DFT results

- ferroelectric Pca2_1 HfO2(001) film sandwiched between W(110) electrodes under short-circuit conditions, 8 cation planes thick, bcc W strained to fit the film, abrupt single-domain model, polarization counted from cubic fluorite, with 1/2 N added for each outermost cation at its top interface, polarized away from the top interface: PBEsol with a finer k-mesh on r2SCAN+rVV10 geometries (remark: not checked against measurements; includes any change in the interface's reconstruction) ΔE vs. the stoichiometric interface (ref. N2, 0 K, uncorrected) -2.14 eV per N added